r2SCAN run on Bi3 Ir1 O7 (No. 63), P_Bi center (4-fold site), site fraction 1/12 (remark: doubtful: the cell's symmetry or starting geometry may have kept it from a lower structure) finished: density of states N(E) averaged over approximately EF ± 0.4 eV = 0.319 states/eV per atom
r2SCAN+SOC run on Hf10 In3 Sb3 (No. 189) finished: density of states N(E) averaged over approximately EF ± 0.4 eV = 0.589 states/eV per atom
r2SCAN run on Pt8 Ru1 (No. 139) finished: unit-cell parameter a = 8.340 Å, lattice constant c = 3.906 Å, D_calc = 20.31 g/cc, mean nearest-neighbor separation = 2.744 Å, shortest interatomic distance d_min = 2.734 Å
r2SCAN run on Cu1 F6 Y1 (No. 148), Ag_Cu center, site fraction 1/4 (remark: doubtful) finished: substitution energy E_sub = 2.46 eV